tetragonal Cu1 Ir3 Zn4 (space group I4/mmm) | HSE06 | calculated band gap 0.00 eV
monoclinic Bi2 La1 Li2 Na1 (space group C2/m), neutral Vac_Na defect, cell size N_atoms = 24 | HSE06 | calculated widest gap near the Fermi level 0.559 eV | calculated gap between filled and empty levels 0.000 eV
tetragonal Al2 Mo5 W1 (space group P-4m2), Mn_W defect, 1 of 4 replaced | MS-PBEl | density of states within about 0.4 eV of the Fermi level 0.469 states/eV per atom
monoclinic Co2 La1 Y1 (space group C2), Ir_Co defect (site 1 of 2), 1 of 14 replaced | PBEsol (remark: doubtful: it relaxed to a cell whose proportions differ from the given one's by over 8%) | density of states within about 0.4 eV of the Fermi level 1.151 states/eV per atom
Fe6PdNi5 (space group Cmmm), neutral Fe vacancy (next to 4 Fe, 6 Ni and 2 Pd), 36-atom cell | r2SCAN+rVV10 (remark: doubtful) | net spin moment of the cell 61.04 μB
Ag2Ga2Te3Se (space group Fmm2) | PBEsol | density of states within about 0.4 eV of the Fermi level 0.135 states/eV per atom | energy of mixing from AgGaTe2 and AgGaSe2 in the P-4m2 structure 7.745 meV/atom
tetragonal Bi1 Te3 Y4 (space group I4/mmm) | MACE-MPA-0 (machine-learned potential) | elastic constant C44 11.04 GPa | Poisson's ratio (Hill average) 0.314 | longitudinal speed of sound in a polycrystal 3.661 km/s | transverse speed of sound in a polycrystal 1.906 km/s | elastic Debye temperature 204.2 K
tetragonal Hf1 Mo1 Zr1 (space group I4mm), (100) surface plane, film thickness 6.7 Å | SG4 | density of states within about 0.2 eV of the Fermi level 1.489 states/eV per atom